Formula & Symmetry & Theory & Resistivity times mean free path along worst axis [×10⁻¹⁶ Ω m²] \\
\hline
lanthanum nickel antimonide LaNiSb & P6̄m2, #187 & r2SCAN & 34.7 \\
Ta₁₄NbMo intermetallic & Cmmm, #65 & r2SCAN & 9.27 \\
LaPdAl2Ge & I4mm & r2SCAN & 26.7 \\
In5Bi2 & C2/m & r2SCAN+rVV10 & 19.6 \\